crystal & space group & functional & remark & energy relative to the P312 order [meV/atom] \\
\hline
trigonal CsMnOsO$_{6}$ & P$\bar{3}$1m, trigonal & MS-PBEl & doubtful: it includes the strain energy of another functional's geometry & 156.7 \\
trigonal PtZrSnSe$_{6}$ & P$\bar{3}$1c, trigonal & HSE06 & doubtful: it includes the strain energy of another functional's geometry & 1.407 \\
CsYMnCl6 & P-31c & BEEF-vdW & doubtful: it includes the strain energy of another functional's geometry & -0.045 \\
trigonal RbCaSbBr$_{6}$ & P$\bar{3}$1c, trigonal & HSE06 & - & -0.232 \\
BaCuO6I & P-31m & WC & doubtful: it includes the strain energy of another functional's geometry & 200.1 \\
ZrTiWTe6 & P-31m & HSE06 & doubtful: it includes the strain energy of another functional's geometry & -4.643 \\
trigonal LaPtSbO$_{6}$ & P$\bar{3}$1c, trigonal & LDA & doubtful: it includes the strain energy of another functional's geometry & -0.162 \\
YZrSbO6 & P-31c & HSE12 & doubtful: it includes the strain energy of another functional's geometry & -3.080 \\
CuPdAu7 & P-31m & TM & doubtful: it includes the strain energy of another functional's geometry & 7.749 \\
CsGeBiI6 & P-31m & HSE06 & - & 55.61 \\
trigonal HfSnPtS$_{6}$ & P$\bar{3}$1m, trigonal & LDA & doubtful: it includes the strain energy of another functional's geometry & -52.78 \\
trigonal KNiRhCl$_{6}$ & P$\bar{3}$1c, trigonal & N12-SX & doubtful: it includes the strain energy of another functional's geometry & -0.158 \\